First-principles data

CCSD(T)//ωB97X-D3(BJ) run on reaction SiFCl2(g) → SiCl2(g) + F(g) (remark: not checked against measurements) finished: bond dissociation energy at 0 K = 4.63 eV
ωB97M-V//ωB97X-D3(BJ) run on the gas-phase dissociation CH2FCF2 → C2HF3 + H, parent molecule: 1,1,2-trifluoroethyl radical (remark: not checked against measurements) finished: bond dissociation energy at 0 K = 1.80 eV
B2GP-PLYP-D3(BJ)//ωB97X-D3(BJ) run on gas-phase dissociation MoCp(OMe)2 → Mo(OMe)2 + Cp (remark: not checked against measurements; a ground state's spin is unsure) finished: bond dissociation energy at 0 K = 3.72 eV
PBE0-D3(BJ)//ωB97X-D3(BJ) run on gas-phase dissociation Me-amd → CH3NCCH3 + NMe, parent molecule: the neutral radical of the N,N'-dimethylacetamidinato ligand (remark: not checked against measurements) finished: bond dissociation energy at 0 K = 3.43 eV
PBE0-D3(BJ)//ωB97X-D3(BJ) run on reaction WSCl4(g) → WCl4(g) + S(g) (remark: not checked against measurements) finished: bond dissociation energy at 0 K = 4.00 eV
r2SCAN-D4//ωB97X-D3(BJ) run on the gas-phase dissociation Rh(O2CH)3 → Rh(O2CH)2 + O2CH (remark: not checked against measurements) finished: bond dissociation energy at 0 K = 3.08 eV
PBE0-D3(BJ)//ωB97X-D3(BJ) run on gas-phase dissociation MoEt → Mo + C2H5 (remark: not checked against measurements) finished: bond dissociation energy at 0 K = 1.82 eV
CCSD(T)//ωB97X-D3(BJ) run on gas-phase dissociation SnH3(SMe) → SnH3 + SMe (remark: not checked against measurements) finished: bond dissociation energy at 0 K = 2.92 eV
PBE0-D3(BJ)//ωB97X-D3(BJ) run on the gas-phase dissociation WH2 → WH + H (remark: not checked against measurements) finished: bond dissociation energy at 0 K = 2.76 eV
CCSD(T)//ωB97X-D3(BJ) run on gas-phase dissociation ZrCp(NH2) → Zr(NH2) + Cp (remark: not checked against measurements; a ground state's spin is unsure) finished: bond dissociation energy at 0 K = 4.50 eV
ωB97M-V//ωB97X-D3(BJ) run on reaction BClBr(g) → BCl(g) + Br(g) (remark: not checked against measurements) finished: bond dissociation energy at 0 K = 2.52 eV
r2SCAN-D4//ωB97X-D3(BJ) run on gas-phase dissociation SiMe2F → SiMeF + CH3 (remark: not checked against measurements) finished: bond dissociation energy at 0 K = 2.48 eV
PBE0-D3(BJ)//ωB97X-D3(BJ) run on the gas-phase dissociation TaS2 → TaS + S (remark: not checked against measurements; a ground state's spin is unsure) finished: bond dissociation energy at 0 K = 5.44 eV
r2SCAN-D4//ωB97X-D3(BJ) run on gas-phase dissociation Hf(MeCp)2(OMe) → Hf(MeCp)2 + OCH3 (remark: not checked against measurements; a ground state's spin is unsure) finished: bond dissociation energy at 0 K = 4.93 eV
CCSD(T)//ωB97X-D3(BJ) run on gas-phase dissociation AlMe(NMe2) → AlMe + NMe2 (remark: not checked against measurements) finished: bond dissociation energy at 0 K = 2.40 eV
B2GP-PLYP-D3(BJ)//ωB97X-D3(BJ) run on cleavage of the CO–NH bond in gas-phase HNCO, parent molecule: isocyanic acid (remark: not checked against measurements) finished: bond dissociation energy at 0 K = 3.80 eV
r2SCAN-D4//ωB97X-D3(BJ) run on cleavage of the AlCl2–AsH3 bond in gas-phase AlCl2(AsH3) (remark: not checked against measurements) finished: bond dissociation energy at 0 K = 0.44 eV
ωB97M-V//ωB97X-D3(BJ) run on the gas-phase dissociation Bi(OtBu) → Bi + OtBu (remark: not checked against measurements) finished: bond dissociation energy at 0 K = 2.31 eV
CCSD(T)//ωB97X-D3(BJ) run on gas-phase dissociation ScCl2(OMe) → ScCl2 + OCH3 (remark: not checked against measurements) finished: bond dissociation energy at 0 K = 5.51 eV
B2GP-PLYP-D3(BJ)//ωB97X-D3(BJ) run on gas-phase dissociation As(iPr)Cl2 → As(iPr)Cl + Cl (remark: not checked against measurements) finished: bond dissociation energy at 0 K = 3.29 eV
B2GP-PLYP-D3(BJ)//ωB97X-D3(BJ) run on reaction GaBr3(CO)(g) → GaBr2(CO)(g) + Br(g) (remark: not checked against measurements) finished: bond dissociation energy at 0 K = 3.62 eV
r2SCAN-D4//ωB97X-D3(BJ) run on gas-phase dissociation Rh(dmae) → Rh + dmae, dmae: 2-dimethylaminoethoxo (remark: not checked against measurements; a ground state's spin is unsure; an atom's spin-orbit lowering may be too small) finished: bond dissociation energy at 0 K = 3.06 eV
B2GP-PLYP-D3(BJ)//ωB97X-D3(BJ) run on cleavage of the ScCl3–PH3 bond in gas-phase ScCl3(PH3) (remark: not checked against measurements) finished: bond dissociation energy at 0 K = 1.03 eV
B2GP-PLYP-D3(BJ)//ωB97X-D3(BJ) run on reaction GeF3(OH)(g) → GeF2(OH)(g) + F(g) (remark: not checked against measurements) finished: bond dissociation energy at 0 K = 5.35 eV
B2GP-PLYP-D3(BJ)//ωB97X-D3(BJ) run on reaction GaH3(CO)(g) → GaH2(CO)(g) + H(g) (remark: not checked against measurements) finished: bond dissociation energy at 0 K = 3.15 eV
CCSD(T)//ωB97X-D3(BJ) run on gas-phase dissociation TiCp(NH2) → TiCp + NH2 (remark: not checked against measurements; a ground state's spin is unsure) finished: bond dissociation energy at 0 K = 4.34 eV
ωB97M-V//ωB97X-D3(BJ) run on reaction ReF6(g) → ReF5(g) + F(g) (remark: not checked against measurements) finished: bond dissociation energy at 0 K = 3.83 eV
ωB97M-V//ωB97X-D3(BJ) run on the gas-phase dissociation SiFI → SiF + I (remark: not checked against measurements) finished: bond dissociation energy at 0 K = 3.08 eV
PBE0-D3(BJ)//ωB97X-D3(BJ) run on gas-phase dissociation CrO2H(OiPr) → CrO2(OiPr) + H (remark: not checked against measurements; the double hybrid and the other functionals disagree) finished: bond dissociation energy at 0 K = 2.12 eV
ωB97M-V//ωB97X-D3(BJ) run on the gas-phase dissociation BFBr → BF + Br (remark: not checked against measurements) finished: bond dissociation energy at 0 K = 1.90 eV
B2GP-PLYP-D3(BJ)//ωB97X-D3(BJ) run on gas-phase dissociation RhCp(CO) → RhCp + CO (remark: not checked against measurements; a ground state's spin is unsure) finished: bond dissociation energy at 0 K = 2.28 eV
ωB97M-V//ωB97X-D3(BJ) run on gas-phase dissociation Al(OiPr)3 → Al(OiPr)2 + OiPr (remark: not checked against measurements) finished: bond dissociation energy at 0 K = 5.09 eV